Calculated properties

* gas-phase dissociation GeMe3(SiH3) → GeMe2(SiH3) + CH3: ωB97M-V//ωB97X-D3(BJ) (remark: not checked against measurements) bond dissociation energy at 0 K 3.29 eV
* cubic Ge (germanium) in Fd-3m, [111] tensile test at a constant confining pressure of 4 GPa, other stresses relaxed, stress and strain measured from the hydrostatically compressed state: r²SCAN transverse strain (perpendicular to the load and to [1-10], at 15% tensile strain) -1.8 %, transverse strain (perpendicular to the load and to [1-10], at 17.5% tensile strain) -2.1 %, transverse strain (perpendicular to the load and to [1-10], at 20% tensile strain) -2.5 %, transverse strain (perpendicular to the load and to [1-10], at 22.5% tensile strain) -2.9 %, transverse strain (perpendicular to the load and to [1-10], at 25% tensile strain) -3.3 %
* aqueous cleavage of the Si-H bond of Si(SiH3)(CH3)(OH)-H (a cluster model of silicon with carbon) by HF, 1 M etchant, 3 more waters treated explicitly, associative channel: ωB97M-V/SMD//B3LYP-D4 (remark: this method missed its lab check) electronic energy of the reactant complex relative to the separated reactants -30.2 kJ/mol, electronic energy of the first transition state relative to the separated reactants (Si-F forms and 2 H transfers) 14.7 kJ/mol, electronic energy of the intermediate relative to the separated reactants (adduct) 10.0 kJ/mol, electronic energy of the second transition state relative to the separated reactants (Si-H breaks and H transfer) 26.1 kJ/mol, electronic energy of the product complex relative to the separated reactants -112.2 kJ/mol
* homogeneous gas reaction in which VOCl3 and BH3 swap ligands to yield VH(O)Cl2 and BH2Cl: CCSD(T)//ωB97X-D3(BJ) (remark: not checked against measurements; its basis overbinds saddles with such heavy atoms, so the barrier is probably too low) transition-state enthalpy at 298 K (relative to the separated reactants, singlet path, step 1 of 2) -12.4 kJ/mol
* gas-phase reaction Hf(OH) → Hf + OH: ωB97M-V//PBE0-D3(BJ) (remark: not checked against measurements; spin-orbit coupling is treated only roughly) bond dissociation enthalpy at 298 K 527.2 kJ/mol, Gibbs energy of reaction at 298 K and 1 bar 496 kJ/mol, Gibbs energy of reaction at 500 K and 1 bar 474 kJ/mol, Gibbs energy of reaction at 700 K and 1 bar 452 kJ/mol
* planar-constrained hexagonal h-GaN with 8.33% of the cations replaced by Lu, zero pressure, one Ga44Lu4N48 SQS: r²SCAN (remark: not checked against measurements) lattice constant a 3.355 Å, lattice constant c 4.729 Å
* the gas-phase oxidative addition IrCl(CO)2 + HCl → IrHCl2(CO)2: ωB97X-D3(BJ) Hirshfeld charge on the Ir in the first reactant 0.11 e, Cl-H distance (reacting bond in the second reactant) 1.28 Å, Cl-H Mayer bond order (reacting bond in the second reactant) 0.99, Hirshfeld charge on the Cl in the second reactant -0.13 e
* Hf0.5Zr0.5O2 (polar orthorhombic Pca2₁) doped with Gd on 6.25% of the cation sublattice and charge-balanced by vacancies on 1.56% of O sites, coherent with the (111) plane of the polar phase at +1% biaxial strain, in its own most stable orientation, one SQS supercell (Hf15Zr15Gd2O63): r²SCAN (remark: not checked against measurements) energy relative to the polar Pca21 film 0.0 meV per formula unit
* Ru + In system (two neutral atoms in free space), energy: CM frame, scattering: classical, potential: repulsive part, state: lowest found: scalar-relativistic r2SCAN (remark: not checked against measurements) momentum-transfer cross section (at 100 eV) 5.20 Å², momentum-transfer cross section (at 300 eV) 3.32 Å², momentum-transfer cross section (at 1000 eV) 1.87 Å², momentum-transfer cross section (at 3000 eV) 1.03 Å²
* CHFBr⁻ + F dissociation channel of electron attachment to an isolated CHF2Br molecule: CCSD(T)//ωB97X-D3(BJ) (remark: not checked against measurements) thermochemical threshold energy at 0 K 3.63 eV
* an O vacancy with added F near the interface of amorphous Al2O3 on β-Ga2O3(-201), 1.1 Å into the amorphous Al2O3 from interface 1: HSE06 (remark: one site in one model; a lower structure may be missing; not checked against measurements) passivation reaction energy (negative if exothermic) exchanging atoms with F2 molecules (Fermi level at mid-gap of β-Ga2O3) -4.67 eV, passivation reaction energy (negative if exothermic) from HF, releasing 1/2 H2 (Fermi level at mid-gap of β-Ga2O3) -1.76 eV
* wurtzite AlN with Ti on 8.33% of the cation sites and C on 8.33% of the anion sites, stress-free, one quasi-random Al44Ti4C4N44 cell: r2SCAN+rVV10 effective coordination number of C 4.0, mean bond length of C 1.937 Å
* polar Pca2₁ phase of Hf0.5Zr0.5O2 with 6.25 cat.% C, zero stress, single Hf15Zr15C2O64 SQS, single domain, axis 1 ∥ long axis, axis 3 ∥ P (fluorite reference): LDA (remark: not checked against measurements) elastic constant C44 77 GPa, elastic constant C55 81 GPa, elastic constant C66 111 GPa
* amorphous 4:2:3 indium-gallium-zinc oxide, O atom (bonded to 2 In and 2 Zn; 3.01 Å from the defect) at an O vacancy (charge +2; the missing O was bonded to 2 In, 1 Ga and 1 Zn; nearest metals Zn at 1.8 Å, Ga at 2.5 Å, In at 2.6 Å, In at 2.7 Å and Zn at 3.5 Å): LAK on r2SCAN geometries (remark: such values missed their lab check; a learned potential made the glass; the structure isn't a minimum in HSE06) quadrupole coupling C_Q of ¹⁷O 2.33 MHz
* rhombohedral ZnInGaO4 (indium gallium zinc oxide) in R3m, Zr_Zn center: DD-RSH-CAM (remark: a further charge may be stable) highest stable charge 2 e, lowest stable charge 0.00 e
* Cl + Cr system (two neutral atoms in free space), different orbitals for different spins, lowest state found: scalar-relativistic r2SCAN expectation value of S² (1.8 Å apart) 8.77, expectation value of S² (2 Å apart) 8.77
* cubic yttrium(III) oxide, O_i-Si_Y pair, charge state +1, at the Y site coordinated by 6 O at 2.25–2.33 Å: r²SCAN (remark: such values missed their lab check) initial-state O 1s binding-energy shift from the perfect crystal (one atom 0.9 Å from the defect's centre) 3.51 eV, initial-state O 1s binding-energy shift from the perfect crystal (one atom 1.9 Å from the defect's centre) 1.35 eV, initial-state O 1s binding-energy shift from the perfect crystal (one atom 2.0 Å from the defect's centre) 1.37 eV, initial-state O 1s binding-energy shift from the perfect crystal (one atom 2.1 Å from the defect's centre) 2.85 eV, initial-state O 1s binding-energy shift from the perfect crystal (one atom 2.3 Å from the defect's centre) 1.26 eV, initial-state O 1s binding-energy shift from the perfect crystal (one atom 2.8 Å from the defect's centre) -0.29 eV
* oxidation of the Si–Ge bond in Si(OSiH3)3-GeH3 (a cluster model of native-oxide-covered SiGe) by aqueous H2O2, microsolvated by 3 additional H2O, c(etchant) = 1 mol/L, oxidation in multiple steps: r2SCAN-D4/SMD//B3LYP-D4 (remark: this method missed its lab check; ωB97M-V's barriers for Ge and SiGe are far above those from measured etch rates) Gibbs energy barrier at 25 °C (largest rise from the reactants or any minimum reached first) 87.3 kJ/mol, log10 of the Eyring rate per bond in s⁻¹ (25 °C, 1 mol/L of etchant) -2.5
* amorphous 1:1:2 indium-gallium-zinc oxide, Ga atom (bonded to 4 O at 1.85 to 1.92 Å), pristine, quenched model 3: r2SCAN with semicore states (remark: such values missed their lab check; a learned potential made the glass) quadrupole coupling C_Q of ⁷¹Ga 18.7 MHz
* gas-phase reaction e + LaCl2I → LaClI + Cl⁺ + 2e: ωB97M-V//ωB97X-D3(BJ) (remark: not checked against measurements) thermochemical threshold energy at 0 K 18.37 eV
* gaseous NbO2Cl, name: chlorodioxoniobium: binary-encounter-Bethe (BEB) theory on Hartree-Fock orbitals with an ωB97M-V threshold (remark: not checked against measurements; Hartree-Fock's electronic state may differ from DFT's) total electron-impact ionization cross section at 100 eV 9.64 Å², total electron-impact ionization cross section at 200 eV 8.02 Å², total electron-impact ionization cross section at 500 eV 4.89 Å², total electron-impact ionization cross section at 1000 eV 3.01 Å²
* CuAu-I GaAlAs2, In_Al center, atomically ordered alloy: r²SCAN Bader charge of the In atom (defect charge 0) 0.83 e
* isolated Al adatom on cubic L1_2 Al3Sc(100) with mixed Al/Sc termination, without reconstruction, thermodynamically most stable termination: RPBE (remark: not checked against measurements) effective formation energy (against the bulk, stoichiometric crystal at 300 °C) 1.13 eV
* gas-phase DI channel e⁻ + MoO2F2 → 2e⁻ + MoO2F⁺ + F: ωB97M-V//ωB97X-D3(BJ) (remark: not checked against measurements) thermochemical threshold energy at 0 K 15.19 eV